Computed values

- AgZn3 (space group I4/mmm): DFT-PBEsol ρλ product along [001] 9.723 10⁻¹⁶ Ω m²